Computed values

compound	symmetry	system	method	remark	result
Br₂OOs	Immm	-	r2SCAN+D3(BJ)	without LO-TO splitting	ω_max(Γ) 840 cm^-1
AgCaIn₂	R3m	-	MS0	-	ΔEf -0.36 eV atom⁻¹
Cs2RbZn3H9	R-3m	-	vdW-DF2	-	cell volume per atom 15.6 Å3/atom
Ba₃O₉W₂	R-3m	-	HSE06	-	calculated min. direct gap 4.228 eV
CN₄Ta₂W₃	P3m1	-	MACE-MPA-0 (machine-learned potential)	-	C44 96.68 GPa; isotropic Poisson ratio (VRH) 0.337; longitudinal wave speed cL in a polycrystal 5.952 km/s; transverse sound velocity vt of the polycrystalline aggregate 2.951 km/s; Debye temperature from elastic constants 452.1 K
Ni₂RhSc₃	P4/mmm	-	PBEsol	-	c-axis resistivity–mean free path product 8.687 10⁻¹⁶ Ω m²
L12 Ni₃Sn	Pm-3m	-	PBEsol	-	B0 189 GPa
C54 TiGe2	Fddd	-1.5% uniaxial strain along [001], other dimensions held	HSE06	-	density of states N(E) averaged over approximately EF ± 0.2 eV 0.258 states/eV per atom; strain energy 3.562 meV per atom; stress along the uniaxial loading direction (positive for tension) -5.295 GPa
Ag₃Al₄Cu	P4/mmm	-	PET-OMAD-S (machine-learned potential)	-	ΔEf -0.07 eV atom⁻¹
FeGa2	Fm-3m	-	r2SCAN	not the ground state; doubtful	calculated energy band gap 0.00 eV
Lu₄N₂O₃	C2/m	using the La₄N₂O₃ cell parameters	r2SCAN	-	nearest-neighbor distance averaged over all atoms 2.283 Å; average distance from the Lu site to the atoms in its nearest-neighbour shell 2.379 Å
ilmenite-type O₃TiZn	R-3	(0001) biaxial strain, ε = -1.2%	PBEsol	-	lowest ω_opt(Γ) (< 0 if imaginary) 139.4 cm^-1; ⟨ε∞⟩ 5.883; zero-frequency electronic refractive index (directional average) 2.425; optical birefringence (extraordinary minus ordinary) -0.212